Relaxed structures from a DFT study of interstitial H near the interface of GeO2 on Ge(111)

They can include metastable forms and reference structures, such as a clean host or a free molecule. Learned potentials proposed many of the starting structures, and made any amorphous part.

A periodic cell (Ge119H5O64, charge -1), relaxed in r2SCAN:
188
Lattice="12.0419 0 0 -2.007 10.4286 0 0.332 0.7601 27.855" pbc="T T T"
Ge 4.246 0.204 0.803
Ge 6.237 3.686 0.784
Ge 2.143 3.615 0.93
Ge 0.044 7.155 0.947
Ge 4.161 7.226 0.852
Ge 11.969 0.305 1.001
Ge 10.136 3.749 1.136
Ge 8.178 0.244 1.208
Ge 8.223 7.274 1.172
Ge 0.073 9.555 1.486
Ge 4.208 2.528 1.624
Ge 2.144 6.02 1.578
Ge 6.148 6.031 1.604
Ge 0.116 2.585 1.837
Ge 4.13 9.466 1.804
Ge 8.13 2.584 1.87
Ge 10.161 6.043 1.953
Ge 8.133 9.523 2.046
Ge 4.19 2.55 4.119
Ge 2.144 6.031 4.081
Ge 6.168 6.026 4.112
Ge 0.134 9.544 4.058
Ge 4.153 9.509 4.242
Ge 0.151 2.581 4.272
Ge 8.152 2.599 4.302
Ge 10.192 6.046 4.363
Ge 8.173 9.521 4.436
Ge 4.145 4.877 4.941
Ge 2.172 1.404 4.992
Ge 2.111 8.346 4.965
Ge 6.147 1.402 5.053
Ge 10.17 1.447 5.106
Ge 0.183 4.895 5.073
Ge 8.139 4.918 5.082
Ge 6.13 8.311 5.066
Ge 10.223 8.384 5.11
Ge 4.152 4.877 7.416
Ge 2.175 1.412 7.473
Ge 6.165 1.421 7.499
Ge 10.183 1.447 7.538
Ge 0.186 4.894 7.521
Ge 8.171 4.916 7.523
Ge 6.146 8.333 7.515
Ge 2.139 8.353 7.452
Ge 10.211 8.384 7.573
Ge 4.165 0.241 8.293
Ge 8.169 0.243 8.291
Ge 0.15 0.293 8.337
Ge 2.176 3.725 8.341
Ge 6.151 3.756 8.28
Ge 10.191 3.768 8.333
Ge 4.13 7.166 8.302
Ge 0.166 7.2 8.362
Ge 8.158 7.22 8.364
Ge 6.157 3.767 10.721
Ge 2.176 10.684 10.743
Ge 6.175 10.681 10.737
Ge 0.164 0.323 10.791
Ge 2.189 3.725 10.821
Ge 10.209 3.761 10.787
Ge 0.174 7.218 10.813
Ge 4.152 7.156 10.771
Ge 8.145 7.218 10.835
Ge 8.152 2.593 11.479
Ge 4.171 9.479 11.521
Ge 4.221 2.567 11.598
Ge 10.178 6.086 11.605
Ge 0.151 9.558 11.552
Ge 8.185 9.558 11.59
Ge 0.156 2.629 11.689
Ge 2.158 6.038 11.693
Ge 6.127 6.024 11.708
Ge 8.212 2.599 13.896
Ge 4.188 2.442 14.043
Ge 4.222 9.451 13.958
Ge 8.208 9.573 14.049
Ge 0.176 9.739 13.966
Ge 10.145 6.119 14.052
Ge 0.34 2.581 14.174
Ge 6.095 5.949 14.24
Ge 2.139 6.077 14.193
Ge 6.287 1.313 14.724
Ge 10.206 1.515 14.708
Ge 10.268 8.476 14.745
Ge 8.192 4.853 14.802
Ge 6.233 8.333 14.825
Ge 2.107 8.495 14.755
Ge 0.061 4.957 14.89
Ge 4.02 4.681 15.027
Ge 2.311 1.428 15.231
H 8.41 4.708 16.306
O 6.488 0.638 16.402
O 9.534 1.683 16.377
O 1.896 8.865 16.521
O 6.467 8.43 16.625
O 10.385 8.507 16.562
O 0.19 0.997 16.706
O 3.748 4.265 16.775
H 0.503 1.779 17.191
O 4.03 7.224 17.192
Ge 0.206 5.323 17.346
O 6.486 3.048 17.645
O 6.358 5.741 17.581
Ge 10.292 9.884 17.601
Ge 5.677 7.342 17.731
Ge 2.478 7.804 17.769
Ge 6.808 1.356 17.943
O 1.038 3.812 17.886
O 1.479 6.406 17.907
Ge 9.917 1.173 17.988
Ge 2.777 3.771 18.131
O 10.871 5.838 18.321
O 8.692 10.047 18.309
O 3.006 2.067 18.519
Ge 6.809 4.43 18.634
O 8.338 1.078 18.728
O 10.88 2.456 18.72
O -0.36 9.906 18.655
O 8.513 4.492 18.977
O 5.676 0.778 19.116
O 8.611 7.355 19.3
Ge 9.524 5.849 19.408
O 5.796 7.823 19.4
O 2.674 8.479 19.359
O 3.298 4.729 19.519
Ge 2.251 0.872 19.557
Ge 2.99 10.004 20.137
O 6.037 4.269 20.196
Ge 11.563 2.473 20.327
Ge 7.301 7.96 20.303
O 0.905 1.429 20.504
O 7.359 9.658 20.595
O 1.465 10.698 20.634
O 0.11 4.044 20.78
Ge 4.424 4.5 20.819
O 9.948 5.739 21.09
O 10.247 1.945 21.353
O 3.966 9.76 21.557
O 0.52 6.67 21.661
O 7.193 6.944 21.737
O 3.979 3.144 21.838
Ge -0.576 5.283 21.823
O 4.482 5.92 21.834
Ge 7.735 10.779 21.855
O 0.133 9.438 22.608
O 9.163 10.091 22.609
Ge 5.829 6.549 22.757
O 6.304 10.922 22.83
Ge 0.821 7.852 22.896
Ge 3.903 9.037 23.142
H 11.263 4.826 23.246
O 2.518 7.97 23.23
O 2.092 1.777 23.388
Ge 3.419 2.913 23.466
O 5.271 8.017 23.513
H 8.542 0.668 23.754
O 6.308 5.353 23.983
Ge 0.044 10.556 23.951
O 2.822 4.407 24.163
O -0.091 7.351 24.308
Ge 9.172 9.792 24.308
O 4.007 10.222 24.432
O 4.674 2.322 24.545
O 8.791 8.113 24.485
O -1.34 10.27 24.953
O 7.968 10.824 25.039
O 1.31 10.258 25.12
Ge 4.808 0.723 25.28
O 9.994 3.091 25.733
Ge 6.192 5.45 25.738
Ge 2.962 5.022 25.792
O 9.28 5.765 25.83
Ge 0.461 6.728 25.821
O 2.196 6.588 25.896
O -0.089 5.075 25.954
Ge 8.523 7.318 26
O 6.815 7.014 26.221
O 4.553 5.488 26.295
Ge 10.143 1.479 26.397
Ge 10.368 4.591 26.573
O 6.897 4.269 26.847
O 5.184 0.906 26.957
O 2.395 3.93 27.027
O -0.084 7.802 27.065
O 11.698 1.351 27.183
H 4.478 8.152 27.19
O 8.714 1.037 27.289
O 8.959 8.385 27.297

A periodic cell (Ge119H5O64, net moment 1 μB), relaxed in r2SCAN:
188
Lattice="12.0419 0 0 -2.007 10.4286 0 0.332 0.7601 27.855" pbc="T T T"
Ge 4.232 0.207 0.782
Ge 6.206 3.682 0.808
Ge 2.109 3.618 0.934
Ge 4.125 7.222 0.852
Ge 11.943 0.299 0.986
Ge 0.005 7.156 0.96
Ge 10.119 3.75 1.132
Ge 8.157 0.236 1.173
Ge 8.193 7.276 1.197
Ge 0.054 9.558 1.472
Ge 4.173 2.524 1.625
Ge 2.109 6.02 1.58
Ge 6.114 6.033 1.607
Ge 0.088 2.575 1.836
Ge 4.107 9.466 1.792
Ge 8.113 2.573 1.855
Ge 10.127 6.036 1.968
Ge 8.105 9.53 2.044
Ge 0.088 9.549 4.041
Ge 4.137 2.551 4.117
Ge 2.094 6.033 4.078
Ge 6.114 6.031 4.108
Ge 4.108 9.512 4.231
Ge 0.103 2.577 4.271
Ge 8.106 2.593 4.29
Ge 10.135 6.039 4.376
Ge 8.126 9.526 4.432
Ge 4.096 4.88 4.932
Ge 2.125 1.4 4.988
Ge 6.1 1.402 5.04
Ge 2.064 8.35 4.951
Ge 10.121 1.446 5.104
Ge 0.137 4.891 5.064
Ge 8.074 4.91 5.082
Ge 6.085 8.316 5.058
Ge 10.179 8.381 5.091
Ge 4.091 4.884 7.406
Ge 2.079 8.355 7.444
Ge 2.114 1.408 7.471
Ge 6.108 1.421 7.49
Ge 10.115 1.447 7.537
Ge 0.127 4.89 7.511
Ge 8.08 4.917 7.529
Ge 6.086 8.335 7.509
Ge 10.147 8.376 7.552
Ge 4.11 0.244 8.283
Ge 8.104 0.238 8.297
Ge 12.125 0.281 8.317
Ge 2.126 3.724 8.325
Ge 6.06 3.743 8.305
Ge 10.114 3.78 8.296
Ge 0.103 7.195 8.343
Ge 4.067 7.172 8.297
Ge 8.098 7.227 8.365
Ge 10.099 3.794 10.736
Ge 2.122 10.675 10.739
Ge 12.112 0.3 10.77
Ge 2.14 3.739 10.806
Ge 6.043 3.755 10.764
Ge 0.089 7.185 10.796
Ge 4.081 7.162 10.771
Ge 8.064 7.233 10.843
Ge 6.099 10.675 10.751
Ge 8.075 2.595 11.445
Ge 0.072 2.645 11.524
Ge 0.09 9.542 11.47
Ge 10.089 6.092 11.626
Ge 4.103 9.471 11.555
Ge 8.106 9.565 11.639
Ge 4.104 2.517 11.687
Ge 2.089 6.045 11.692
Ge 6.053 6.026 11.701
Ge 8.069 2.649 13.848
Ge 0.078 9.536 13.882
Ge 0.017 2.702 13.957
Ge 4.129 9.455 14.003
Ge 10.028 6.108 14.085
Ge 8.087 9.593 14.12
Ge 4.107 2.503 14.209
Ge 6.011 5.984 14.208
Ge 2.038 6.084 14.189
Ge 6.231 1.319 14.749
Ge 1.943 1.403 14.653
Ge 10.037 1.555 14.706
Ge 8.069 4.862 14.834
Ge 2.048 8.474 14.846
Ge 10.145 8.462 14.783
Ge -0.03 4.982 14.91
Ge 6.137 8.332 14.909
Ge 3.956 4.782 15.069
O 6.893 0.792 16.343
H 8.243 4.678 16.338
O 9.929 2.126 16.411
O 1.124 1.144 16.515
O 10.6 8.638 16.545
O 1.833 8.832 16.609
O 6.485 8.326 16.688
O 3.825 4.314 16.802
H 1.047 2.002 17.006
O 4.02 7.277 17.264
Ge 0.204 5.189 17.369
Ge -1.392 10.075 17.493
O 6.274 5.638 17.677
O 1.158 3.706 17.834
O 1.548 6.253 17.789
Ge 5.668 7.277 17.818
Ge 2.432 7.74 17.84
Ge 6.931 1.273 18
Ge 10.088 1.476 18.005
O 6.258 2.883 18.034
O 9.032 10.423 18.026
Ge 2.889 3.849 18.181
O 10.934 5.774 18.388
O 3.215 2.147 18.533
O 8.526 1.195 18.712
O -0.139 9.992 18.687
Ge 6.777 4.371 18.766
O 3.979 10.501 18.809
O 11.018 2.682 18.857
O 8.515 4.378 18.898
O 8.599 7.195 19.31
Ge 9.536 5.707 19.42
O 5.826 7.786 19.475
O 2.45 8.317 19.481
Ge 2.483 0.957 19.593
O 3.386 4.831 19.55
Ge 3.1 9.809 20.128
Ge 7.362 7.917 20.329
Ge 11.754 2.519 20.442
O 6.105 4.41 20.378
O 7.671 9.624 20.412
O 1.11 1.486 20.51
O 1.764 10.829 20.614
Ge 4.447 4.598 20.918
O 0.296 4.06 20.982
O 9.941 5.511 21.094
O 10.432 1.88 21.384
O 4.102 9.572 21.519
O 0.423 6.754 21.661
Ge 7.902 10.687 21.771
O 3.93 3.221 21.863
Ge -0.559 5.301 21.903
O 4.492 6.023 21.913
O 7.224 7.073 21.857
O 0.214 9.533 22.576
O 9.266 9.98 22.605
O 6.412 10.772 22.658
Ge 5.855 6.61 22.851
Ge 0.808 7.915 22.897
O 2.509 7.981 23.232
Ge 3.911 9.025 23.173
H 11.256 4.914 23.341
O 2.058 1.822 23.413
Ge 3.373 2.97 23.497
H 6.579 11.042 23.574
O 5.251 8.023 23.671
O 6.33 5.369 24.021
Ge 0.047 10.593 23.964
O 2.768 4.467 24.171
O -0.11 7.45 24.314
Ge 9.188 9.773 24.322
O 3.99 10.339 24.327
O 8.751 8.113 24.525
O 4.637 2.394 24.571
O -1.321 10.243 24.966
O 7.993 10.875 24.96
O 1.319 10.302 25.127
Ge 4.81 0.781 25.269
O 9.974 3.104 25.73
Ge 2.917 5.067 25.807
Ge 6.165 5.452 25.777
Ge 0.421 6.771 25.817
O -0.133 5.115 25.888
O 9.226 5.761 25.862
O 2.156 6.635 25.912
Ge 8.488 7.32 26.041
O 4.516 5.511 26.298
O 6.782 7.014 26.276
Ge 10.132 1.482 26.366
Ge 10.354 4.603 26.568
O 5.213 0.917 26.943
O 6.848 4.251 26.87
O 2.342 3.962 27.025
O -0.15 7.8 27.084
O 11.681 1.342 27.164
H 4.444 8.146 27.191
O 8.711 1.002 27.253
O 8.93 8.399 27.323

A periodic cell (Ge119H5O64, charge -1), relaxed in r2SCAN:
188
Lattice="12.0419 0 0 -2.007 10.4286 0 0.332 0.7601 27.855" pbc="T T T"
Ge 4.204 0.205 0.825
Ge 6.195 3.688 0.788
Ge 2.107 3.612 0.927
Ge 4.109 7.22 0.861
Ge 11.916 0.298 0.994
Ge -0.01 7.142 0.97
Ge 10.093 3.744 1.13
Ge 8.127 0.234 1.191
Ge 8.182 7.274 1.185
Ge 0.022 9.547 1.481
Ge 4.165 2.527 1.634
Ge 2.095 6.01 1.59
Ge 6.103 6.03 1.603
Ge 0.074 2.577 1.824
Ge 4.083 9.457 1.814
Ge 8.086 2.573 1.857
Ge 10.104 6.025 1.974
Ge 8.079 9.522 2.046
Ge 4.135 2.529 4.123
Ge 2.084 6.005 4.092
Ge 6.107 6.003 4.109
Ge 0.075 9.516 4.05
Ge 4.1 9.484 4.249
Ge 0.097 2.551 4.26
Ge 8.094 2.57 4.289
Ge 10.12 6.005 4.381
Ge 8.113 9.497 4.433
Ge 4.087 4.853 4.946
Ge 2.116 1.374 4.984
Ge 2.052 8.323 4.964
Ge 6.091 1.378 5.051
Ge 10.11 1.421 5.096
Ge 0.12 4.856 5.074
Ge 8.057 4.877 5.098
Ge 6.074 8.284 5.069
Ge 10.161 8.348 5.095
Ge 4.08 4.846 7.418
Ge 2.112 1.37 7.462
Ge 6.1 1.385 7.497
Ge 10.109 1.406 7.525
Ge 0.111 4.835 7.519
Ge 8.063 4.861 7.544
Ge 2.072 8.317 7.451
Ge 6.078 8.293 7.516
Ge 10.14 8.327 7.55
Ge 12.12 0.237 8.291
Ge 2.116 3.678 8.333
Ge 6.037 3.697 8.336
Ge 10.095 3.724 8.32
Ge 0.097 7.141 8.331
Ge 4.057 7.134 8.308
Ge 2.097 10.637 8.289
Ge 6.093 10.63 8.29
Ge 8.086 7.171 8.361
Ge 2.121 10.639 10.742
Ge 6.102 10.625 10.737
Ge 10.111 10.674 10.73
Ge 2.121 3.692 10.81
Ge 6.011 3.686 10.799
Ge 10.081 3.713 10.763
Ge 0.113 7.115 10.769
Ge 4.057 7.108 10.778
Ge 8.068 7.145 10.828
Ge 0.084 9.471 11.412
Ge 8.034 2.53 11.499
Ge 0.065 2.574 11.538
Ge 4.107 9.431 11.544
Ge 10.111 6.026 11.604
Ge 8.116 9.486 11.572
Ge 4.062 2.466 11.744
Ge 2.079 5.982 11.747
Ge 6.028 5.978 11.707
Ge 0.132 9.441 13.799
Ge 8.05 2.549 13.92
Ge 0.075 2.635 13.97
Ge 10.017 6.04 14.047
Ge 4.16 9.394 13.987
Ge 8.142 9.493 14.027
Ge 5.96 5.893 14.216
Ge 4.062 2.394 14.287
Ge 1.836 5.907 14.256
Ge 10.077 1.434 14.589
Ge 1.895 1.232 14.721
Ge 2.085 8.343 14.73
Ge 10.203 8.37 14.709
Ge 8.045 4.821 14.782
Ge 6.183 8.266 14.823
Ge 6.181 1.22 14.86
Ge 3.863 4.717 15.053
Ge -0.396 4.74 15.269
H 10.58 3.918 16.074
O 9.671 1.726 16.304
H 8.255 4.72 16.286
O 1.192 0.982 16.369
O 6.493 0.613 16.543
O 10.626 8.486 16.471
O 1.877 8.908 16.45
O 6.58 8.376 16.59
O 3.789 4.379 16.82
O 4.105 7.388 17.142
Ge -1.287 10.01 17.317
Ge 0.303 5.506 17.542
O 6.662 3.078 17.683
O 6.333 5.759 17.672
Ge 2.56 7.965 17.749
Ge 5.732 7.394 17.759
Ge 10.129 1.276 17.903
Ge 6.978 1.393 18.02
O 1.623 6.56 18.045
O 9.145 10.295 17.963
O 1.135 3.988 18.074
Ge 2.862 3.871 18.202
O 3.182 2.161 18.487
O 8.565 1.024 18.644
O -0.105 9.942 18.607
O 10.966 2.611 18.666
Ge 6.92 4.473 18.682
O 11.07 6.018 18.657
O 8.638 4.566 18.938
O 8.636 7.364 19.338
O 2.85 8.711 19.279
O 5.975 0.973 19.368
O 5.862 7.96 19.404
Ge 2.399 0.954 19.491
Ge 9.593 5.906 19.529
O 3.473 4.804 19.565
Ge 11.704 2.58 20.249
Ge 3.119 10.153 20.197
O 6.2 4.317 20.273
Ge 7.367 8.063 20.309
O 1.026 1.512 20.397
O 7.678 9.758 20.435
O 1.58 10.839 20.646
O 0.209 4.122 20.825
Ge 4.573 4.551 20.872
O 9.926 5.701 21.229
O 10.41 2.019 21.298
O 4.013 9.732 21.625
O 0.51 6.738 21.696
O 7.232 7.173 21.819
Ge 7.896 10.852 21.761
O 4.103 3.206 21.893
Ge -0.536 5.311 21.882
O 4.59 5.995 21.855
O 0.192 9.507 22.626
O 9.261 10.146 22.611
O 6.42 10.925 22.677
Ge 5.891 6.654 22.812
Ge 0.825 7.904 22.935
Ge 3.899 9.059 23.22
H 11.378 4.836 23.308
O 2.516 7.994 23.322
O 2.132 1.839 23.383
Ge 3.458 2.975 23.486
H 8.612 0.698 23.606
O 5.258 8.048 23.643
O 6.386 5.428 24.004
Ge 0.061 10.623 23.965
O 2.832 4.468 24.164
O -0.108 7.41 24.34
Ge 9.193 9.846 24.306
O 8.8 8.169 24.503
O 4.015 10.302 24.453
O 4.679 2.398 24.614
O -1.326 10.333 24.967
O 7.957 10.867 25.001
O 1.313 10.33 25.154
Ge 4.814 0.786 25.316
O 9.928 3.111 25.742
Ge 2.963 5.064 25.799
Ge 6.201 5.5 25.753
O 9.264 5.804 25.833
Ge 0.428 6.734 25.836
O -0.118 5.077 25.946
O 2.162 6.609 25.945
Ge 8.525 7.366 26.011
O 4.553 5.553 26.283
O 6.821 7.057 26.264
Ge 10.09 1.492 26.385
Ge 10.333 4.61 26.569
O 6.874 4.294 26.855
O 5.188 0.935 26.997
O 2.406 3.948 27.02
O -0.147 7.775 27.095
O 11.639 1.363 27.184
H 4.421 8.15 27.201
O 8.668 1.012 27.271
O 8.956 8.414 27.325

A periodic cell (Ge119H5O64, charge -1), relaxed in r2SCAN:
188
Lattice="12.0419 0 0 -2.007 10.4286 0 0.332 0.7601 27.855" pbc="T T T"
Ge 4.235 0.231 0.785
Ge 6.221 3.708 0.801
Ge 2.127 3.641 0.932
Ge 4.146 7.246 0.856
Ge 11.953 0.328 0.991
Ge 0.025 7.181 0.955
Ge 10.126 3.776 1.139
Ge 8.17 0.263 1.193
Ge 8.21 7.3 1.188
Ge 0.061 9.582 1.48
Ge 4.19 2.549 1.626
Ge 2.127 6.044 1.58
Ge 6.135 6.054 1.611
Ge 0.102 2.606 1.839
Ge 4.117 9.492 1.795
Ge 8.122 2.601 1.868
Ge 10.145 6.066 1.964
Ge 8.12 9.551 2.051
Ge 4.173 2.565 4.121
Ge 6.154 6.042 4.115
Ge 2.129 6.05 4.081
Ge 0.118 9.564 4.055
Ge 4.138 9.528 4.237
Ge 0.137 2.598 4.276
Ge 8.139 2.611 4.303
Ge 10.174 6.062 4.373
Ge 8.158 9.541 4.439
Ge 4.13 4.894 4.938
Ge 2.156 1.42 4.998
Ge 2.095 8.365 4.963
Ge 6.132 1.418 5.055
Ge 10.157 1.464 5.114
Ge 0.169 4.915 5.076
Ge 8.122 4.93 5.091
Ge 6.114 8.328 5.065
Ge 10.208 8.402 5.111
Ge 4.139 4.892 7.409
Ge 2.16 1.425 7.479
Ge 6.149 1.431 7.503
Ge 10.168 1.458 7.546
Ge 0.173 4.912 7.523
Ge 8.151 4.924 7.533
Ge 6.128 8.344 7.514
Ge 2.12 8.368 7.453
Ge 10.193 8.397 7.574
Ge 0.136 0.302 8.348
Ge 4.147 0.252 8.301
Ge 8.154 0.25 8.294
Ge 2.167 3.742 8.332
Ge 6.126 3.764 8.288
Ge 10.18 3.782 8.328
Ge 4.109 7.179 8.302
Ge 0.147 7.218 8.37
Ge 8.141 7.232 8.366
Ge 6.137 3.772 10.728
Ge 6.159 10.683 10.739
Ge 0.139 0.319 10.805
Ge 2.202 3.748 10.806
Ge 10.197 3.777 10.775
Ge 0.152 7.23 10.826
Ge 4.128 7.167 10.772
Ge 8.125 7.227 10.838
Ge 2.167 10.704 10.751
Ge 8.144 2.602 11.455
Ge 4.155 9.485 11.533
Ge 0.168 2.648 11.635
Ge 4.205 2.575 11.636
Ge 10.155 6.09 11.616
Ge 0.141 9.575 11.561
Ge 8.159 9.559 11.619
Ge 6.103 6.034 11.702
Ge 2.133 6.053 11.709
Ge 8.171 2.58 13.858
Ge 4.214 9.471 13.973
Ge 0.139 9.571 13.982
Ge 4.041 2.37 14.079
Ge 0.184 2.683 14.105
Ge 10.076 6.073 14.064
Ge 8.187 9.555 14.085
Ge 6.047 5.944 14.22
Ge 2.108 6.073 14.216
Ge 6.233 1.351 14.689
Ge 10.168 1.503 14.697
Ge 8.121 4.813 14.787
Ge 10.204 8.384 14.808
Ge 2.135 8.482 14.795
Ge 0.013 4.985 14.927
Ge 6.209 8.319 14.853
Ge 3.982 4.651 14.986
Ge 1.909 1.282 15.125
O 0.346 0.725 16.145
O 6.716 0.749 16.326
H 8.316 4.665 16.293
H 2.701 1.492 16.416
O 9.677 1.891 16.375
O 1.939 8.914 16.545
O 6.503 8.362 16.645
O 10.367 8.367 16.617
O 3.759 4.298 16.739
O 4.039 7.278 17.215
Ge 0.198 5.244 17.39
Ge 10.394 9.948 17.388
O 6.303 5.672 17.609
O 1.517 6.368 17.675
Ge 5.682 7.301 17.761
Ge 2.465 7.799 17.781
O 6.28 2.95 17.921
Ge 6.87 1.306 17.952
Ge 10.016 1.343 17.979
O 1.109 3.829 18.001
Ge 2.852 3.867 18.152
O 8.88 10.268 18.231
O 10.956 5.83 18.444
O -0.237 10.049 18.437
O 3.21 2.201 18.593
O 8.434 1.195 18.714
O 10.922 2.639 18.742
Ge 6.786 4.407 18.708
O 3.857 10.649 18.844
O 8.517 4.452 18.886
O 8.613 7.285 19.326
Ge 2.342 0.94 19.446
Ge 9.526 5.78 19.419
O 5.811 7.768 19.435
O 2.491 8.323 19.44
O 3.42 4.882 19.485
Ge 2.99 9.864 20.102
Ge 11.673 2.516 20.313
O 6.109 4.417 20.325
Ge 7.324 7.945 20.315
O 0.998 1.448 20.423
O 7.465 9.659 20.474
O 1.553 10.747 20.533
O 0.222 4.043 20.904
Ge 4.451 4.608 20.855
O 9.912 5.582 21.104
O 10.359 1.928 21.318
O 3.967 9.682 21.531
O 0.437 6.718 21.668
O 3.946 3.236 21.827
O 7.21 7.052 21.825
Ge 7.803 10.765 21.762
Ge -0.584 5.276 21.863
O 4.478 6.008 21.896
O 0.169 9.5 22.58
O 9.178 10.037 22.575
O 6.346 10.897 22.703
Ge 5.837 6.619 22.814
Ge 0.789 7.891 22.895
Ge 3.872 9.046 23.152
H 11.253 4.872 23.301
O 2.486 7.98 23.255
O 2.071 1.826 23.364
Ge 3.385 2.976 23.451
H 8.554 0.717 23.617
O 5.238 8.055 23.602
Ge 0.028 10.604 23.93
O 6.32 5.401 24.015
O 2.776 4.458 24.166
O -0.122 7.426 24.321
Ge 9.152 9.814 24.284
O 3.967 10.304 24.372
O 4.638 2.39 24.54
O 8.749 8.144 24.508
O -1.358 10.296 24.923
O 7.965 10.89 24.983
O 1.28 10.324 25.122
Ge 4.781 0.785 25.26
O 9.971 3.125 25.744
Ge 2.933 5.063 25.796
Ge 6.173 5.482 25.766
Ge 0.435 6.774 25.821
O -0.115 5.119 25.938
O 9.25 5.798 25.856
O 2.168 6.63 25.913
Ge 8.498 7.353 26.025
O 4.527 5.517 26.301
O 6.794 7.041 26.271
Ge 10.134 1.502 26.376
Ge 10.353 4.626 26.578
O 5.175 0.946 26.938
O 6.869 4.288 26.865
O 2.366 3.967 27.029
O -0.116 7.83 27.078
O 11.686 1.368 27.172
H 4.465 8.167 27.195
O 8.718 1.03 27.275
O 8.943 8.423 27.316

A periodic cell (Ge119H5O64, charge -1), relaxed in r2SCAN:
188
Lattice="12.0419 0 0 -2.007 10.4286 0 0.332 0.7601 27.855" pbc="T T T"
Ge 4.23 0.216 0.774
Ge 6.207 3.683 0.799
Ge 4.127 7.223 0.841
Ge 2.114 3.62 0.943
Ge 0.004 7.159 0.948
Ge 11.948 0.302 0.968
Ge 10.121 3.754 1.121
Ge 8.162 0.238 1.157
Ge 8.193 7.283 1.182
Ge 0.052 9.56 1.462
Ge 4.177 2.526 1.628
Ge 2.108 6.024 1.571
Ge 6.117 6.035 1.595
Ge 0.087 2.575 1.827
Ge 8.115 2.575 1.842
Ge 4.109 9.47 1.775
Ge 10.124 6.041 1.954
Ge 8.109 9.535 2.033
Ge 0.099 9.535 4.036
Ge 4.152 2.537 4.118
Ge 2.105 6.024 4.068
Ge 6.126 6.019 4.097
Ge 4.119 9.503 4.219
Ge 0.112 2.564 4.26
Ge 8.117 2.586 4.279
Ge 10.141 6.03 4.359
Ge 8.135 9.519 4.42
Ge 4.106 4.869 4.923
Ge 2.074 8.338 4.945
Ge 2.131 1.387 4.981
Ge 6.116 1.391 5.04
Ge 0.139 4.882 5.045
Ge 6.095 8.303 5.049
Ge 10.129 1.438 5.098
Ge 8.085 4.902 5.078
Ge 10.181 8.373 5.086
Ge 4.108 4.859 7.391
Ge 2.095 8.343 7.433
Ge 2.135 1.391 7.458
Ge 6.121 1.406 7.488
Ge 10.131 1.433 7.529
Ge 0.138 4.868 7.485
Ge 8.092 4.897 7.523
Ge 6.102 8.32 7.5
Ge 10.159 8.363 7.547
Ge 4.125 0.225 8.284
Ge 0.099 0.269 8.31
Ge 2.131 3.71 8.298
Ge 6.078 3.728 8.307
Ge 10.129 3.765 8.291
Ge 4.083 7.149 8.275
Ge 0.115 7.171 8.315
Ge 6.116 10.652 8.289
Ge 8.11 7.206 8.361
Ge 4.153 0.337 10.731
Ge 10.124 3.765 10.732
Ge 4.104 7.143 10.743
Ge 6.129 10.656 10.741
Ge 2.234 3.671 10.76
Ge 5.984 3.675 10.757
Ge 0.118 7.17 10.761
Ge 8.081 7.194 10.845
Ge 10.135 10.71 10.763
Ge 8.073 2.586 11.423
Ge 0.138 9.528 11.408
Ge 0.122 2.643 11.493
Ge 4.103 9.468 11.488
Ge 2.109 5.993 11.616
Ge 10.12 6.069 11.611
Ge 8.13 9.533 11.635
Ge 6.058 5.969 11.673
Ge 4.104 2.521 11.925
Ge 8.113 2.584 13.833
Ge 0.129 9.473 13.805
Ge 0.136 2.648 13.935
Ge 4.192 9.397 13.928
Ge 2.122 5.998 14.109
Ge 10.093 6.044 14.077
Ge 8.151 9.535 14.128
Ge 6.019 5.892 14.2
Ge 10.125 1.521 14.677
Ge 2.112 8.421 14.745
Ge 6.316 1.218 14.779
Ge 1.96 1.266 14.788
Ge 8.11 4.809 14.803
Ge 10.222 8.395 14.782
Ge 0.06 4.932 14.88
Ge 6.173 8.257 14.869
Ge 3.946 4.659 15.158
Ge 4.161 2.232 15.26
O 7.082 0.652 16.326
H 8.256 4.646 16.314
O 1.066 1.048 16.354
O 9.959 2.084 16.374
O 10.617 8.562 16.545
O 1.899 8.964 16.468
O 6.454 8.232 16.657
H 4.194 2.03 16.782
O 3.37 4.717 16.878
Ge 0.154 5.338 17.319
O 3.922 7.356 17.257
Ge -1.314 10.101 17.362
O 6.105 5.586 17.685
Ge 5.566 7.255 17.799
Ge 2.345 7.905 17.795
Ge 7.036 1.257 17.944
O 6.377 2.878 17.861
O 1.145 6.675 17.875
Ge 10.172 1.44 17.967
O 10.599 5.722 17.951
O 9.134 10.413 18.039
O 0.975 4.033 18.203
Ge 2.708 4.03 18.321
O -0.058 10.071 18.589
O 8.603 1.163 18.689
O 3.129 2.374 18.71
Ge 6.703 4.336 18.747
O 3.973 10.641 18.829
O 10.944 2.702 18.891
O 8.413 4.41 19.018
O 8.505 7.246 19.177
Ge 9.473 5.78 19.261
O 2.439 8.455 19.444
O 5.754 7.785 19.452
Ge 2.42 1.023 19.575
O 3.308 5.041 19.632
Ge 3.071 9.933 20.116
O 5.972 4.25 20.333
Ge 7.312 7.93 20.258
Ge 11.702 2.514 20.448
O 7.599 9.633 20.395
O 1.016 1.425 20.516
O 1.725 10.933 20.601
Ge 4.376 4.625 20.936
O 10.073 5.746 20.882
O 0.263 4.006 21.1
O 10.39 1.883 21.424
O 4.057 9.656 21.519
O 0.574 6.71 21.684
Ge -0.567 5.362 21.844
O 7.237 7.038 21.774
Ge 7.861 10.684 21.751
O 3.8 3.254 21.857
O 4.52 6.01 21.976
O 0.274 9.511 22.565
O 9.227 9.943 22.568
O 6.387 10.754 22.673
Ge 5.905 6.635 22.837
Ge 0.892 7.902 22.901
Ge 3.957 9.071 23.16
H 11.044 5.079 23.26
O 2.578 7.998 23.296
O 2.002 1.795 23.436
Ge 3.297 2.966 23.491
O 5.324 8.082 23.621
H 6.57 11.046 23.579
O 6.411 5.42 24.025
Ge 0.045 10.557 23.954
O 2.695 4.453 24.191
O -0.065 7.455 24.304
Ge 9.169 9.752 24.282
O 4.006 10.359 24.351
O 4.595 2.397 24.536
O 8.702 8.1 24.51
O -1.328 10.168 24.935
O 8.006 10.881 24.938
O 1.311 10.302 25.135
Ge 4.795 0.796 25.255
O 9.971 3.104 25.728
Ge 2.908 5.059 25.811
Ge 6.178 5.458 25.77
Ge 0.426 6.771 25.814
O -0.133 5.116 25.879
O 9.226 5.768 25.864
O 2.156 6.629 25.958
Ge 8.48 7.324 26.04
Ge 10.145 1.478 26.347
O 4.519 5.506 26.252
O 6.782 7.011 26.317
Ge 10.357 4.605 26.56
O 5.191 0.962 26.93
O 6.844 4.247 26.861
O 2.357 3.952 27.039
O 11.697 1.339 27.142
O -0.164 7.797 27.076
O 8.728 0.989 27.239
H 4.439 8.142 27.179
O 8.934 8.412 27.31
